Computed values

Formula  Symmetry  Case  Method  V/N [Å3/atom]
TaWSe3S  Pm  -1.5% biaxial strain in the (001) plane  HSE06+D3(BJ)  18
Cu2STe  P-4m2  -  r2SCAN-L  21